Calculated properties

crystal & symmetry & theory & calculated minimum vertical gap between the valence and conduction bands [eV] \\
\hline
RbSnTe3 & P-1 & HSE06 & 1.38 \\